According to DFT (PBEsol), PbMnCu2S4 (#121) has a D(E) averaged from about 0.2 eV below to about 0.2 eV above EF of 0.339 states/eV per atom, a spin polarization near the Fermi level of 73.34 % and a largest on-site spin moment of 3.126 Bohr magnetons. At the DFT (PBEsol) level, FeCo7 (P4/mmm) (-0.5% uniaxial strain along [100]) shows a D(E) averaged from about 0.2 eV below to about 0.2 eV above EF of 1.111 states/eV per atom, a spin polarization near the Fermi level of -64.37 %, a largest on-site spin moment of 2.533 Bohr magnetons, a strain energy of 0.150 meV/atom and a stress along the uniaxial loading direction (positive for tension) of -0.791 GPa. At the DFT (PBEsol) level, Nb (Im-3m) shows a D(E) averaged from about 0.2 eV below to about 0.2 eV above EF of 1.465 states/eV per atom and a mean magnitude of the group velocity on the Fermi surface of 5.763 10⁵ m/s. At the PBE+D3(BJ) level, AuAlOSe (R3m) shows a D(E) averaged from about 0.2 eV below to about 0.2 eV above EF of 0.278 states/eV per atom and a mean magnitude of the group velocity on the Fermi surface of 8.612 10⁵ m/s. At the r²SCAN+D4 level, B2 AuMg shows a D(E) averaged from about 0.2 eV below to about 0.2 eV above EF of 0.266 states/eV per atom and a mean magnitude of the group velocity on the Fermi surface of 14.10 10⁵ m/s. According to DFT (PBEsol), BiNb6Sb (#200) (shear strain of +3% between the [001] and [110] directions) has a D(E) averaged from about 0.2 eV below to about 0.2 eV above EF of 0.512 states/eV per atom, a strain energy of 3.777 meV/atom and a shear stress τ of 2.130 GPa. At the DFT-LDA level, Al3Ta2Sc2 (#191) ((0001) biaxial strain, ε = +0.5%) shows a D(E) averaged from about 0.2 eV below to about 0.2 eV above EF of 0.595 states/eV per atom. According to r²SCAN+rVV10, SnNiAg2 (#225) (at 6 gigapascals) has a D(E) averaged from about 0.2 eV below to about 0.2 eV above EF of 0.439 states/eV per atom and a mean magnitude of the group velocity on the Fermi surface of 7.484 10⁵ m/s. According to DFT (PBEsol), NiPtCo (#44) has a D(E) averaged from about 0.2 eV below to about 0.2 eV above EF of 1.002 states/eV per atom, a mean magnitude of the group velocity on the Fermi surface of 3.094 10⁵ m/s, a spin polarization near the Fermi level of -62.69 % and a largest on-site spin moment of 1.865 Bohr magnetons. At the DFT-LDA level, ZrSiC2 (#187) shows a D(E) averaged from about 0.2 eV below to about 0.2 eV above EF of 0.354 states/eV per atom and a mean magnitude of the group velocity on the Fermi surface of 3.161 10⁵ m/s. At the DFT (PBE) level, Pd5CaSe (P4/mmm) shows a D(E) averaged from about 0.2 eV below to about 0.2 eV above EF of 0.370 states/eV per atom. According to optB88-vdW, ZnCu2Ni (#123) has a D(E) averaged from about 0.2 eV below to about 0.2 eV above EF of 0.282 states/eV per atom and a mean magnitude of the group velocity on the Fermi surface of 6.375 10⁵ m/s. According to r2SCAN meta-GGA, MoZrK2O6 (#123) (at 2 gigapascals) has a D(E) averaged from about 0.2 eV below to about 0.2 eV above EF of 0.105 states/eV per atom. At the DFT (PBEsol) level, V3Fe3Co2 (P-4m2) (+1% biaxial strain in the (001) plane) shows a D(E) averaged from about 0.2 eV below to about 0.2 eV above EF of 0.877 states/eV per atom, a spin polarization near the Fermi level of 5.91 %, a largest on-site spin moment of 2.282 Bohr magnetons, a strain energy of 2.146 meV/atom and a mean in-plane stress (negative in compression) of 3.160 GPa. At the AM05 level, Nb5W (#10) shows a D(E) averaged from about 0.2 eV below to about 0.2 eV above EF of 1.203 states/eV per atom. According to DFT (PBE), Pt2GeSi (#26) (ε_[001] = +1.2%, uniaxial) has a D(E) averaged from about 0.2 eV below to about 0.2 eV above EF of 0.232 states/eV per atom.